Calculated properties

Q: What does DFT-r2SCAN give for LaNiAl4Ge2 (lanthanum nickel aluminum germanide) [R-3m, No. 166] (remark: metallic, and in good metals electrons carry most of the heat)?
A: The Pugh ratio (K/G) is 1.53, the longitudinal sound velocity is 5.92 km/s, the shear-wave speed cs is 3.50 km/s, the Debye-averaged speed of sound is 3.88 km/s, the Debye temperature is 429 K and the κph,min is 0.99 W/mK.

Q: What does DFT-r2SCAN give for Sc4RhPd2Ag intermetallic [R-3m, No. 166] (remark: metallic, and in good metals electrons carry most of the heat)?
A: The Pugh ratio (K/G) is 2.73, the longitudinal sound velocity is 4.99 km/s, the shear-wave speed cs is 2.48 km/s, the Debye-averaged speed of sound is 2.78 km/s, the Debye temperature is 315 K and the κph,min is 0.80 W/mK.